Simulation summary

GGA-PBEsol run on SnPb2P2Se6 [P3] finished: bulk modulus B = 38 GPa
GGA-PBEsol run on AsIn6Sb5 [Amm2, orthorhombic] finished: bulk modulus B = 49 GPa
r²SCAN run on Al5Cu2NiPt2 [Amm2, orthorhombic] finished: bulk modulus B = 165 GPa
GGA-PBEsol run on F6LiSrZn [P312, trigonal] finished: bulk modulus B = 57 GPa
PET-OMat-S (machine-learned potential) run on Mn11FePt4Pd2Ni2 [I4mm] (remark: doubtful: it relaxed to a cell whose proportions differ from the given one's by over 8%) finished: bulk modulus B = 129 GPa
GGA-PBEsol run on La2N2Pd [I4/mmm, tetragonal] finished: bulk modulus B = 120 GPa
MACE-MPA-0 (machine-learned potential) run on Y2GaGe2 [C2/m] finished: bulk modulus B = 68 GPa
PET-OMat-S (machine-learned potential) run on AuNSr2 [R3m, rhombohedral] finished: bulk modulus B = 42 GPa
PET-OMAD-S (machine-learned potential) run on Al5LiS4Se4 [P-42m, tetragonal] finished: bulk modulus B = 38 GPa
GGA-PBEsol run on CuGdO2 [R-3m, rhombohedral] finished: bulk modulus B = 123 GPa
PET-OMat-S (machine-learned potential) run on LaNiAu2 [Cmcm] finished: bulk modulus B = 100 GPa
PET-OMAD-S (machine-learned potential) run on CdLa3Pt4Zn3 [Cm, monoclinic] finished: bulk modulus B = 94 GPa
GGA-PBEsol run on BiBrCa4Te2 [I4/mmm, tetragonal] finished: bulk modulus B = 36 GPa
PET-MAD-S 1.6 (machine-learned potential) run on ordered Sn0.4Si0.2Ge0.4 [Cm, monoclinic] finished: bulk modulus B = 54 GPa
EAM (force field) run on CuPt4 [I4/m, tetragonal] finished: bulk modulus B = 273 GPa
GGA-PBEsol run on V5WRu4 [P4/mmm] finished: bulk modulus B = 272 GPa